With r2SCAN meta-GGA, we obtain for a Ga atom (bonded to 4 O; 2.90 Å from the defect) at interstitial H (charge +1; as a hydroxyl; nearest metals Zn at 2.3 Å, Ga at 2.4 Å, Ga at 2.9 Å, Zn at 3.0 Å and Ga at 3.1 Å) in amorphous Ga-Zn oxide (Ga:Zn = 2:1) (remark: such values missed their lab check; a learned potential made the glass; includes a lasting rearrangement of the glass) a NQCC C_Q for Ga-71 of 15.8 MHz and an electric field gradient asymmetry parameter of 0.64.
With r2SCAN meta-GGA, we obtain for a Ga atom (bonded to 4 O; 2.81 Å from the defect) at interstitial H (charge -1; as H on metal; nearest metals In at 1.8 Å, In at 2.0 Å, Ga at 2.8 Å, Ga at 2.8 Å and In at 3.2 Å) in amorphous In-Ga-O with In:Ga = 1:5 (remark: such values missed their lab check; a learned potential made the glass; usually not the lowest form at this charge; includes a lasting rearrangement of the glass) a NQCC C_Q for Ga-71 of -18.3 MHz and an electric field gradient asymmetry parameter of 0.48.
With r2SCAN with semicore states, we obtain for a Ga atom (bonded to 4 O at 1.83 to 1.91 Å) (the 3rd highest in coupling of 3 such) in In-Ga-Zn oxide (amorphous, 1:4:1 metal atomic ratio) (defect-free, melt-quenched sample 8) (remark: such values missed their lab check; a learned potential made the glass) a NQCC C_Q for Ga-71 of -21.4 MHz.
With LAK on r2SCAN geometries, we obtain for a Ga atom (bonded to 4 O at 1.81 to 1.86 Å) in amorphous Ga-Zn-O with Ga:Zn = 5:1 (defect-free, melt-quenched sample 3) (remark: such values missed their lab check; a learned potential made the glass) a NQCC C_Q for Ga-71 of 12.7 MHz.
Calculations on a Ga atom (bonded to 4 O at 1.86 to 1.91 Å) in amorphous In-Ga-Zn oxide (In:Ga:Zn = 3:2:1) (defect-free, quenched sample 5) with LAK on r2SCAN geometries (remark: such values missed their lab check; a learned potential made the glass) yield a NQCC C_Q for Ga-71 of 13.0 MHz.
With HSE06 on r2SCAN geometries, we obtain for a Ga atom (with a share of the trapped electrons; neighbours O at 1.83, 1.84 and 1.92 Å; nearest metal In at 2.54 Å; 3.7 Å from the defect) at interstitial H (charge -1; as a hydroxyl; nearest metals Ga at 2.4 Å, Ga at 2.4 Å, Ga at 2.5 Å, In at 2.6 Å and Ga at 3.1 Å) in amorphous In-Ga-O with In:Ga = 1:2 (remark: such values missed their lab check; a learned potential made the glass; metals trap two of the electrons, and in HSE06 such forms are almost never as stable as charge +1; includes a lasting rearrangement of the glass) a NQCC C_Q for Ga-71 of -13.3 MHz and an electric field gradient asymmetry parameter of 0.85.
With LAK on r2SCAN geometries, we obtain for a Ga atom (bonded to 4 O at 1.82 to 1.88 Å) (the higher in coupling of 2 such) in amorphous Ga2O3 (defect-free, quenched sample 6) (remark: such values missed their lab check; a learned potential made the glass) a NQCC C_Q for Ga-71 of 13.4 MHz.
With HSE06 on r2SCAN geometries, we obtain for a Ga atom (bonded to 4 O and 1 H; to 4 O without the defect; 1.75 Å from the defect) at an O vacancy holding one H (charge +1; as H on metal; the missing O was bonded to 2 Ga and 1 Zn; nearest metals Ga at 1.7 Å, Zn at 2.2 Å, Ga at 2.2 Å, Zn at 2.8 Å and Ga at 3.2 Å) in amorphous In-Ga-Zn oxide (In:Ga:Zn = 2:3:1) (remark: such values missed their lab check; a learned potential made the glass; includes a lasting rearrangement of the glass) a NQCC C_Q for Ga-71 of -18.6 MHz.
With HSE06 on r2SCAN geometries, we obtain for a Ga atom (neighbours O at 1.86, 1.86, 1.87 and 1.90 Å; nearest metal Zn at 2.76 Å; 1.98 Å from the defect) at an O vacancy (charge +2; the missing O was bonded to 2 Ga and 1 Zn; nearest metals Ga at 2.0 Å, Zn at 2.5 Å, Zn at 3.1 Å, Ga at 3.2 Å and Zn at 3.4 Å) in In-Ga-Zn oxide (amorphous, 1:3:6 metal atomic ratio) (remark: such values missed their lab check; a learned potential made the glass; includes a lasting rearrangement of the glass) a NQCC C_Q for Ga-71 of 30.2 MHz and an electric field gradient asymmetry parameter of 0.35.
With HSE06 on r2SCAN geometries, we obtain for a Ga atom (bonded to 4 O; 3.87 Å from the defect) at interstitial H (charge -1; as H on metal; nearest metals Zn at 1.7 Å, Zn at 1.7 Å, Ga at 3.1 Å, Ga at 3.2 Å and Ga at 3.4 Å) in amorphous Ga-Zn-O with Ga:Zn = 1:1 (remark: such values missed their lab check; a learned potential made the glass; usually not the lowest form at this charge) a NQCC C_Q for Ga-71 of -12.0 MHz.
With LAK on r2SCAN geometries, we obtain for a Ga atom (bonded to 5 O at 1.83 to 2.28 Å) in amorphous Ga-Zn-O with Ga:Zn = 1:2 (defect-free, melt-quenched sample 6) (remark: such values missed their lab check; a learned potential made the glass; the sign means little, as η is near 1) a NQCC C_Q for Ga-71 of 28.7 MHz.
With r2SCAN meta-GGA, we obtain for a Ga atom (bonded to 4 O; 2.73 Å from the defect) at an O vacancy (charge +2; the missing O was bonded to 2 In and 1 Ga; nearest metals Ga at 2.0 Å, In at 2.3 Å, In at 2.5 Å, Ga at 2.7 Å and In at 3.0 Å) in amorphous In-Ga-O with In:Ga = 2:1 (remark: such values missed their lab check; a learned potential made the glass) a NQCC C_Q for Ga-71 of 26.5 MHz and an electric field gradient asymmetry parameter of 0.76.
With r2SCAN meta-GGA, we obtain for a Ga atom (bonded to 4 O; 3.80 Å from the defect) at an O vacancy with one H 3.9 Å away (charge -1; as H on metal; the missing O was bonded to 1 Ga and 3 Zn; the metals nearest to the vacant site are Ga at 1.6 Å, Zn at 1.6 Å, Ga at 2.0 Å, Ga at 3.2 Å and Ga at 3.3 Å) in In-Ga-Zn oxide (amorphous, 1:3:2 metal atomic ratio) (remark: such values missed their lab check; a learned potential made the glass; it may ionize in a larger cell; metals trap two of the electrons, and in HSE06 such forms are almost never as stable as charge +1; the sign means little, as η is near 1) a NQCC C_Q for Ga-71 of -17.0 MHz and an electric field gradient asymmetry parameter of 0.98.
Calculations on a Ga atom (bonded to 4 O and 1 H; to 4 O without the defect; 1.77 Å from the defect) at interstitial H (charge -1; as H on metal; nearest metals Ga at 1.6 Å, Ga at 1.8 Å, Ga at 2.8 Å, In at 3.0 Å and Ga at 3.2 Å) in In-Ga-Zn oxide (amorphous, 1:2:1 metal atomic ratio) with LAK on r2SCAN geometries (remark: such values missed their lab check; a learned potential made the glass; usually not the lowest form at this charge) yield a NQCC C_Q for Ga-71 of -17.8 MHz.